First-principles data

Crystal  Space group  System  Functional  Remark  Result
amorphous InZnO_x (In/Zn = 1/1)  -  Zn atom (bonded to 4 O at 1.94 to 2.00 Å), no defects, quench #2  r2SCAN with semicore states  such values missed their lab check; a learned potential made the glass; the sign means little, as η is near 1  ⁶⁷Zn quadrupole coupling C_Q (eQV_zz/h) -17.6 MHz
clean Cu(111)  -  reaction C11H19O2* + H2O → Hthd + OH* at a full inhibitor layer of 2,2,6,6-tetramethyl-3,5-heptanedione (enol) (bound by Hthd → C11H19O2* + ½ H2; 1.3 per nm²), supercell area 1.48 nm², p_gas = 10 Pa  transition-state theory on r2SCAN+rVV10  this method missed its lab check on layers' densities and losses; includes a rearrangement of the surface  base-10 logarithm of the per-site net rate in s⁻¹ at 150 °C, assuming no competing reactions -2.3; base-10 logarithm of the per-site net rate in s⁻¹ at 250 °C, assuming no competing reactions -0.8; base-10 logarithm of the per-site net rate in s⁻¹ at 350 °C, assuming no competing reactions 0.2; base-10 logarithm of the per-site net rate in s⁻¹ at 450 °C, assuming no competing reactions 1.0
reaction Co(EtCp)* + H* → Co* + EtCpH* on Al/Co-terminated CoAl(110)  -  EtCpH: 1-ethylcyclopentadiene  harmonic transition-state theory on rev-vdW-DF2  this method missed its lab check on barriers; the saddle is only one stage's, and another may be higher; DFT didn't follow the whole path  log10 of the site-normalized forward rate constant in s⁻¹ at unit coverages, 200 °C -10.6; log10 of the site-normalized forward rate constant in s⁻¹ at unit coverages, 300 °C -6.8; log10 of the site-normalized forward rate constant in s⁻¹ at unit coverages, 400 °C -4.2
gas-phase reaction Hf(CH3O)3Cp + Si(NH2)4 → Hf(NHSi(NH2)3)(CH3O)2Cp + CH3OH  -  second reactant: a molecular model of an amino group; surface modeled: silicon nitride  ωB97M-V//ωB97X-D3(BJ)  not checked against measurements; the new group bends back onto the metal, which a surface may not allow  enthalpy change from reactants to products at 298 K 28.5 kJ/mol; ΔG_rxn (100 °C, 1 bar) 44.1 kJ/mol; ΔG_rxn (200 °C, 1 bar) 47.1 kJ/mol; ΔG_rxn (300 °C, 1 bar) 49.8 kJ/mol; ΔG_rxn (400 °C, 1 bar) 52.4 kJ/mol
amorphous Ga₂O₃ with one O atom replaced by Cl  -  site: O, original coordination: 3 Ga (1.86, 1.86, 1.89 Å), Fermi level: CBM, reference states: ½Cl₂ and ½O₂  HSE06  a learned potential made the glass; not checked against measurements; one site in one model; may include the glass's own relaxation; includes a lasting rearrangement of the glass  defect formation energy E^f[X^q] for q = +1 3.68 eV; defect formation energy E^f[X^q] for q = -1 3.77 eV
the reaction H2O* → OH* + H* on Si-terminated MnP-type RhSi(011) (axes b < a < c)  -  -  harmonic transition-state theory on optB88-vdW//rev-vdW-DF2  the same calculation in rev-vdW-DF2 missed its lab check on barriers  log10 kf(200 °C) in s⁻¹ 10.3; log10 kf(300 °C) in s⁻¹ 10.7; log10 kf(400 °C) in s⁻¹ 10.9; log10 of the reverse rate constant in s⁻¹ at 300 °C, per site at unit coverages 1.7; log10 of the reactive sticking coefficient at 300 °C -0.2
an isolated pair of neutral Cl and Cr atoms  -  lowest electronic state found, relative to the separate atoms  scalar-relativistic r2SCAN  not checked against measurements  interaction potential at an internuclear distance of 0.2 Å 7853.4 eV; interaction potential at an internuclear distance of 0.25 Å 5006.4 eV; interaction potential at an internuclear distance of 0.3 Å 3283.2 eV; interaction potential at an internuclear distance of 0.35 Å 2239.1 eV; interaction potential at an internuclear distance of 0.4 Å 1575.4 eV; interaction potential at an internuclear distance of 0.45 Å 1137.1 eV
5-atom Ir cluster on the bare TiN(100) surface  -  most stable configuration found, no reaction with the surface  RPBE  the same calculation in r2SCAN+rVV10 missed its lab check; a larger cell may hold a lower, longer shape  energy gain per atom on clustering of isolated adatoms (positive if clustering is favorable) 1.04 eV; energy cost of splitting off one atom as an isolated adatom 1.15 eV; E/atom above the bulk metal 1.59 eV; mean adsorption energy per atom relative to free atoms (positive = exothermic) 4.94 eV; fragmentation energy into adsorbed clusters of 3 and 2 atoms 1.83 eV
clean W(110)  -  tetrakis(dimethylamido)hafnium adsorbed on a full inhibitor layer of benzenethiol (bound by PhSH → C6H5* + S* + ½ H2; 2.0 per nm²), less one molecule per cell,, supercell area 1.48 nm², p_gas = 10 Pa  transition-state theory on rev-vdW-DF2//r2SCAN+rVV10  not checked against measurements; with estimated vibrations  common logarithm of the fraction of sites occupied by the intact molecule at equilibrium at 250 °C, disregarding reactions -6.1
amorphous InZnO_x (In/Zn = 5/1)  -  O atom (bonded to 3 In and 1 Zn; 3.22 Å from the defect) at an O vacancy (charge +2; the missing O was bonded to 3 In and 1 Zn; nearest metals Zn at 2.5 Å, In at 2.6 Å, In at 2.7 Å, In at 2.7 Å and In at 3.0 Å)  LAK on r2SCAN geometries  such values missed their lab check; a learned potential made the glass; the sign means little, as η is near 1  ¹⁷O C_Q -2.80 MHz
bare Ir(111)  -  C atom (bonded to 2 H, C and S) of intact adsorbed BuSH, coverage 0.98 per nm²  r2SCAN on r2SCAN+rVV10 geometries  -  ground-state q_Bader(C) -0.12 e; final-state Bader charge of C, including the core-hole charge -1.07 e; increase in the adsorbate's Bader electron population with the core hole (an overestimate of the charge transfer) 0.57
H/Si(110) at 1 ML coverage (one H atop each surface Si)  -  band of the symmetric Hf-Cl stretch of Cl bonded to Hf (one mode per cell) at the reacting site after the step Si-H* + HfCl4 → Si-HfCl3* + HCl, cell area 1.3 nm²  PBEsol  not checked against measurements; the product may have lower forms; rough, from few k-points  in-plane IR intensity per cell (x + y) 0.5 km/mol
gaseous SeH(CF3)  -  name: hydrido(trifluoromethyl)selenium  binary-encounter-Bethe (BEB) theory on Hartree-Fock orbitals with an ωB97M-V threshold  not checked against measurements  Maxwellian electron-impact ionization rate coefficient at Te = 2 eV 1.5e-16 m³/s; Maxwellian electron-impact ionization rate coefficient at Te = 3 eV 1.2e-15 m³/s; Maxwellian electron-impact ionization rate coefficient at Te = 5 eV 8.1e-15 m³/s; Maxwellian electron-impact ionization rate coefficient at Te = 10 eV 4.5e-14 m³/s
gaseous MoOCl2  -  name: dichlorooxomolybdenum  ωB97M-V//ωB97X-D3(BJ)  -  Mo 4d contribution to the orbital from which the electron is removed in vertical ionisation 66 %; Cl 3p contribution to the orbital from which the electron is removed in vertical ionisation 32 %; r_rms (ionized orbital, vertical ionization) 1.6 Å
2H-MoSe₂ (space group P63/mmc) with P replacing 2.08% of the Se atoms (6.7×10²⁰ cm⁻³)  -  layered bulk, periodic dopants (q = 0), undoped r2SCAN+rVV10 cell, w/o SOC  TASK on r2SCAN+rVV10 geometries  the same calculation in HSE06 missed its lab check; the sampled k-points may miss some valleys  Drude effective mass of the pure host with as many valence-band holes on a homogeneous negative background 0.951 m₀; unscreened intraband plasma energy ħω_p of the undoped host cell charged with an equal number of holes in jellium 0.988 eV
an isolated pair of neutral V and I atoms  -  lowest electronic state found, relative to the separate atoms  scalar-relativistic Hartree-Fock  not checked against measurements  interaction potential at an internuclear distance of 1.3 Å 55.75 eV; interaction potential at an internuclear distance of 1.4 Å 38.60 eV; interaction potential at an internuclear distance of 1.5 Å 26.77 eV; interaction potential at an internuclear distance of 1.6 Å 18.14 eV; interaction potential at an internuclear distance of 1.8 Å 7.564 eV; interaction potential at an internuclear distance of 2 Å 2.133 eV
orthorhombic calcium monosilicide  Cmcm, no. 63  calcium vacancy defect (VCa)  r²SCAN  not checked against measurements; uses lower magnetic states in which it wasn't relaxed  activation volume of migration along the c axis 8.7 Å3; ν* (Vineyard), ∥ c 3.0 THz; unstable-mode frequency (magnitude) at the saddle point for diffusion along [001] 3.6 THz
low-density amorphous InGaZnO₄ (5.53 g/cm³)  -  O atom (bonded to 2 Ga and 1 Zn at 1.83 to 1.86 Å), no defects, quench #8  r²SCAN  such values missed their lab check; a learned potential made the glass  ¹⁷O C_Q 4.85 MHz; electric field gradient asymmetry parameter 0.19
RhCp adsorbed on Rh(111)  -  -  r2SCAN+rVV10//rev-vdW-DF2  the same calculation in rev-vdW-DF2 missed its lab check; the slab's lower magnetic state isn't used  formation energy w.r.t. Rh(s) + CH₄(g) + H₂(g) 5.62 eV
freestanding (112)-oriented tetragonal Hf₀.₅Zr₀.₅O₂ (P42/nmc) thin film with a thickness of 8 cation layers  -  clean film at a biaxial strain of -3%, Hf planes alternating with Zr planes, indexed to a 3.6 × 3.6 × 5.2 Å bulk cell  PBEsol on r2SCAN+rVV10 geometries  not checked against measurements; the film left that phase as it relaxed, and what it became depends on the search  surface excess energy per unit area, averaged over both sides and referenced to the equally strained crystal 1.459 J/m²; total energy minus that of the strain-free bulk P21/c structure 554.3 meV per cation; unsigned vacuum potential jump ΔV_vac between opposite faces 0.00 eV
gas-phase reaction MoCp(allyl)(CO)2 + H2 → Mo(allyl)H(CO)2 + CpH  -  -  ωB97M-V//PBE0-D3(BJ)  not checked against measurements  reaction enthalpy change, ΔH_rxn (298 K) 283.6 kJ/mol; reaction free energy at 298 K and 1 bar 260 kJ/mol; reaction free energy at 500 K and 1 bar 243 kJ/mol; reaction free energy at 700 K and 1 bar 227 kJ/mol
CH₃CH₂CH₃ adsorbed on the Si-terminated NiSi₂(111) surface  -  -  r2SCAN+rVV10//rev-vdW-DF2  the same calculation in rev-vdW-DF2 missed its lab check on binding energies  harmonic Gibbs free energy of adsorption at 10 Pa and 200 °C 0.79 eV; harmonic Gibbs free energy of adsorption at 10 Pa and 300 °C 1.00 eV; harmonic Gibbs free energy of adsorption at 10 Pa and 400 °C 1.21 eV
cubic gold  Fm3̄m, no. 225  silicon on a lattice site (SiAu)  r2SCAN + defect scattering theory  -  residual resistivity increase per at.% of defects, dilute limit 5.30 μΩ cm per at.%
ferroelectric orthorhombic zirconium oxide  -  lithium in an interstitial position (Liᵢ)  DD-RSH-CAM  the carriers may be the host's own; a lower state may be missing; this method missed its lab check on levels  emission FWHM at 300 K for hole capture in charge state 0 0.67 eV
reaction MoCp(CO)2(NO)(g) + 3/4 chd(g) → Mo(s) + 3/4 C6H6(g) + CpH(g) + 3/2 CO2(g) + 1/2 HCN(g) + 1/4 N2(g)  -  chd: 1,3-cyclohexadiene  r2SCAN+rVV10//rev-vdW-DF2  this method missed its lab check, putting depositions too far uphill  E_elec(products) − E_elec(reactants) -1.00 eV; reaction free energy at 200 °C with each gas at 1 bar -2.48 eV; reaction free energy at 300 °C with each gas at 1 bar -2.77 eV; reaction free energy at 400 °C with each gas at 1 bar -3.06 eV
layer of CH adsorbed on the scandium/silicon-terminated (010) facet of ScSi (indexed with c < a < b)  -  surface cell area 1.16 nm²  r2SCAN+rVV10//rev-vdW-DF2  not checked against measurements; the program warned about an electronic state  average formation energy per adsorbate with respect to CH₄ and H₂ gases, 0.9 adsorbates/nm² 1.43 eV; average formation energy per adsorbate with respect to CH₄ and H₂ gases, 3.4 adsorbates/nm² 1.47 eV; average formation energy per adsorbate with respect to CH₄ and H₂ gases, 5.2 adsorbates/nm² 1.44 eV; average formation energy per adsorbate with respect to CH₄ and H₂ gases, 6.9 adsorbates/nm² 1.46 eV; average formation energy per adsorbate with respect to CH₄ and H₂ gases, 7.7 adsorbates/nm² 1.45 eV; average formation energy per adsorbate with respect to CH₄ and H₂ gases, 8.6 adsorbates/nm² 1.49 eV
gaseous Ir(MeCp)(CO)  -  name: carbonyl(methylcyclopentadienyl)iridium  r2SCAN-D4//ωB97X-D3(BJ)  not checked against measurements; a ground state's spin is unsure  IP_vert 7.08 eV; adiabatic IE 6.87 eV; VEA 1.19 eV; EA_adiab 1.55 eV
polar orthorhombic ZrO₂ containing Sn on 6.25% of cation sites and uncompensated V_O on 3.12% of O sites  -  zero stress, one Zr₃₀Sn₂O₆₂ special quasirandom structure (SQS)  r2SCAN+rVV10  -  effective coordination number around Sn 4.9; mean bond length around Sn 2.269 Å; effective coordination number around Zr 6.5; mean bond length around Zr 2.139 Å; effective coordination number around O 3.3; mean bond length around O 2.142 Å
rutile germanium oxide  P4₂/mnm, no. 136  oxygen–germanium divacancy (VO–VGe), charge -1, spin 1/2, about Cs symmetry, nucleus: Ge with 6 O at 1.78 to 1.95 Å, 3.34 Å from the atom with the most spin, mean of 2 alike  DD-PBE0 on HSE06 geometries  the isotropic part lacks core polarization  ⁷³Ge isotropic HF parameter a 0.95 MHz; uniaxial part (A∥ − A_iso)/2 of the Ge-73 hyperfine tensor -0.08 MHz
bond cleavage in MoO₂(NH₂)Cl₂* yielding MoO₂(NH)Cl₂* and H* on the Mo/N-terminated (001) facet of β-phase Mo₂N  -  -  rev-vdW-DF2  this method missed its lab check  transition-state energy relative to the adsorbed reactant 1.63 eV
monoclinic hafnium dioxide  P2₁/c, no. 14  (010)-oriented surface, baddeleyite structure, axes a < b < c, β = 100°, 15.5 Å slab, relaxed in the 1×1 cell, cut between atomic planes 0.08 Å apart, with O outermost on both sides, for the outermost O atom  r²SCAN  may depend on the slab's thickness; the slab may have begun to change phase, so it may depend on the thickness  outward relaxation relative to the bulk-terminated position -0.37 Å; magnitude of the lateral shift from the unrelaxed bulk position 0.32 Å; Bader effective charge Q -1.24 e; minimum O-Hf distance 1.971 Å
silanol-terminated SiO₂ (α-cristobalite, (101) face) with 4.9 single ≡Si–OH sites per nm²  -  O atom (in C6H17HfN2O2; bonded to H, O and Hf; donating an H bond to O) of the adsorbed product of the step O-Hf(NEtMe)3* + H2O2 → O-Hf(NEtMe)2(OOH)* + HNEtMe (earlier: Hf(NEtMe)4 binds at O-H and loses NEtMe as HNEtMe), adsorbed at an areal density of 0.61/nm²  r2SCAN ΔSCF on r2SCAN+rVV10 geometries  not checked against measurements; the product may have lower forms  initial-state part of the O 1s shift (relative to O bonded to H and O in gaseous H2O2) 0.50 eV